According to HSE06 hybrid DFT, tetragonal TiNbRuAl₅ [P4/mmm] has a volume of 15.3 Å³ per atom.

At the MACE-MPA-0 (machine-learned potential) level, trigonal BaSrZn₂SiSn [P3m1] shows an elastic constant C44 of 26.21 GPa, a Poisson's ratio (Hill average) of 0.253, a longitudinal speed of sound in a polycrystal of 3.800 km/s, a transverse speed of sound in a polycrystal of 2.185 km/s and an elastic Debye temperature of 237.4 K.

At the MACE-MPA-0 (machine-learned potential) level, Pt5Ni4Cu [P4/mmm] shows a bulk modulus of 209 GPa.

According to optB88-vdW, Mn substituting for Ni (site 1 of 2) in RhNi3Al4 [P4/mmm] (1 in 12) (remark: doubtful: it includes the strain energy of another functional's geometry) has a substitution energy of 0.79 eV.